DFT results

* WSi₂ (space group #139), Nb diffusing interstitially: optB86b-vdW on r2SCAN geometries (remark: not checked against measurements; may not be converged with the cell's size) dissolution energy of Nb at the rate-limiting saddle point (reference: bulk niobium) 9.14 eV
* TaN (space group P-62m), Cr migration by the interstitial mechanism: optB86b-vdW on r2SCAN geometries (remark: not checked against measurements; may not be converged with the cell's size; a lower path may be missing) dissolution energy of Cr at the rate-limiting saddle point (reference: bulk chromium) 8.53 eV
* Nb (space group Im-3m), Ag migration by the interstitial mechanism: optB86b-vdW on r2SCAN geometries (remark: not checked against measurements) dissolution energy of Ag at the rate-limiting saddle point (reference: bulk silver) 4.51 eV
* TiB2 (space group P6/mmm), Mn migration by the interstitial mechanism: PBEsol on r2SCAN geometries (remark: not checked against measurements; may not be converged with the cell's size) dissolution energy of Mn at the rate-limiting saddle point (reference: bulk manganese) 8.62 eV